Simulation summary

According to r2SCAN, Pd12Cu6Bi in R-3 has a states at the Fermi level per eV per atom of its element (Pd 4d) of 0.69, a states at the Fermi level per eV per atom of its element (Cu 3d) of 0.20, a states at the Fermi level per eV per atom of its element (Bi 6s) of 0.17 and a states at the Fermi level per eV per atom of its element (Bi 6p) of 0.41.
At the r2SCAN level, Mg2FeRh3 in P4/mmm shows an interband ε2 (3 eV) of 14 and an interband ε2 (5 eV) of 5.1.